DFT results

α-cristobalite SiO2(101) surface with 4.9 single silanol groups per nm², band of the Mo-O stretch of O bonded to Mo and Si (mixed with the Si-O stretch of O bonded to Mo and Si; one mode per cell) at the reacting site before the step O-MoCl4* + N2H4 → O-MoCl3(NHNH2)* + HCl (earlier: MoCl5 binds at O-H and loses Cl as HCl), supercell cross-section 1.6 nm² / rev-vdW-DF2 (remark: not checked against measurements) / I_IR per cell (E ⊥ surface): 480 km/mol